DFT results

Compound & Space group & Theory & Plasma frequency [eV] & r.m.s. Fermi speed [×10⁵ m/s] & Electrical resistivity times electron MFP [×10⁻¹⁶ Ω m²] & Smallest principal plasma frequency [eV] & Maximum Drude plasma frequency [eV] & ρ × λ (best axis) [×10⁻¹⁶ Ω m²] \\
\hline
BaAu2Sn2 & P4/nmm & r2SCAN meta-GGA & 4.89 & 7.74 & 16.5 & 3.54 & 5.44 & 13.2 \\
Ge1 N1 Sn1 Sr2 & #11 & r2SCAN+rVV10 & 2.23 & 4.51 & 46.9 & 0.63 & 3.41 & 20.2 \\
Ga4 Ir3 Rh1 Sr2 & #115 & r2SCAN meta-GGA & 3.62 & 5.21 & 20.5 & 2.38 & 4.10 & 16.1 \\
Ca3 Ga1 Zn2 & #123 & r2SCAN meta-GGA & 5.65 & 7.75 & 12.6 & 5.01 & 5.94 & 11.1 \\
In1 Ir5 Mg6 & #65 & r2SCAN meta-GGA & 4.80 & 7.06 & 16.3 & 3.85 & 5.36 & 13.7 \\
In3 Y2 & #64 & r2SCAN meta-GGA & 3.64 & 4.48 & 17.6 & 2.53 & 4.58 & 12.4 \\
La2Ni3Zn & Fmmm & r2SCAN meta-GGA & 3.23 & 2.93 & 15.9 & 3.12 & 3.28 & 14.5 \\
Au1 Pd1 Ti1 Zr1 & #99 & r2SCAN meta-GGA & 3.18 & 3.71 & 19.2 & 2.67 & 3.41 & 17.0 \\
Ag10 Ba1 La1 & #47 & r2SCAN meta-GGA & 4.21 & 5.60 & 17.6 & 3.01 & 5.87 & 10.2 \\
Al2 C3 Hf5 & #166 & r2SCAN meta-GGA & 3.83 & 6.06 & 20.8 & 1.76 & 4.53 & 15.2 \\
As4 Hf2 Ni2 Pd2 Ti1 & #6 & r2SCAN meta-GGA & 0.90 & 2.21 & 146 & 0.67 & 1.07 & 103 \\
Ru5 Ta1 & #65 & r2SCAN meta-GGA & 5.75 & 4.47 & 7.20 & 4.82 & 6.34 & 6.07 \\
Ce1 H2 Pb1 Rh1 & #194 & r2SCAN meta-GGA & 3.19 & 2.94 & 15.6 & 2.63 & 4.09 & 9.25 \\
Al1 Mg1 Sc2 & #123 & r2SCAN meta-GGA & 3.39 & 4.04 & 18.5 & 3.37 & 3.39 & 17.9 \\
Sr2PtIrN2 & Pmmm & r2SCAN meta-GGA & 5.17 & 8.20 & 15.5 & 1.39 & 6.50 & 10.7 \\
Co1 Mn3 & #71 & r2SCAN meta-GGA & 3.08 & 3.01 & 18.0 & 2.70 & 3.54 & 16.4 \\
TiAgIn2 & P4/mmm & r2SCAN meta-GGA & 3.24 & 4.24 & 21.6 & 3.14 & 3.29 & 21.0 \\
Ca2Ni3RuAs4 & P-4m2 & r2SCAN meta-GGA & 3.72 & 4.09 & 16.0 & 2.19 & 4.29 & 12.0 \\
In1 O6 Pt3 & #65 & r2SCAN meta-GGA & 2.17 & 2.81 & 32.1 & 1.08 & 3.40 & 14.2 \\
Al1 Ga8 Zn2 & #12 & r2SCAN meta-GGA & 6.32 & 9.58 & 12.6 & 5.16 & 7.85 & 8.67 \\
Al16 Ir9 La2 & #71 & r2SCAN meta-GGA & 3.64 & 5.21 & 20.1 & 1.74 & 5.49 & 9.17 \\
B2 La1 Pt8 Sr1 & #191 & r2SCAN meta-GGA & 3.80 & 5.48 & 20.4 & 3.09 & 4.92 & 13.3 \\
Ni1 Sc5 Zn4 & #123 & r2SCAN meta-GGA & 4.35 & 4.29 & 11.8 & 3.98 & 4.52 & 11.1 \\
Al5 Cu5 Y2 & #47 & r2SCAN meta-GGA & 4.82 & 7.11 & 15.6 & 4.62 & 5.15 & 14.4 \\